Computed values

Compound & System & Functional & Remark & Result \\
\hline
monoclinic HfO$_2$ & $\mathrm{V_{O}}$–$\mathrm{H_{i}}$ complex, 3-fold Hf-coordinated O site, mean distance 2.08 Å, total magnetic moment 0 μB for q = +3 and 1 μB for q = +2 & DD-r2SCAN & one charge is never the lowest (negative U); the pair isn't bound at some charges; the host also self-traps holes; such values missed their lab check & emission width at 0 K (hole capture at charge +2) 0.52 eV \\
Si & $\mathrm{Al_{Si}}$–$\mathrm{C_{i}}$ complex, μ$_{tot}$(q = 0) = 1 μB, μ$_{tot}$(q = -1) = 0 μB, q = -1 in a metastable atomic configuration & DD-r2SCAN & such values missed their lab check & emission width at 0 K (hole capture at charge -1) 0.13 eV \\